DFT results

r2SCAN+U run on MnScAsO6 (P312) finished: bulk elastic modulus = 197 GPa